Simulation summary

| formula | case | functional | remark | ΔE_r with respect to the isolated gas molecule and the empty glass host (exothermic if < 0) [eV] |
|---|---|---|---|---|
| a-Al2O3 | reaction Al-O + NH3 → Al-NH2 + H-O of one molecule with one Al-O bond, for one 1.83 Å Al–O bond chosen for its low-energy transition state, attacked Al coordinated by 5 O, leaving O by 3 Al, Al–O–Al angles 118° and 148° to that bond | PBE0-D3(BJ) on r2SCAN+rVV10 geometries | the same calculation in r2SCAN+rVV10 missed its lab check on reaction energies; a learned potential made the glass; other bonds change too; the search is unsure in glasses with a metal; includes a lasting rearrangement of the glass | -0.02 |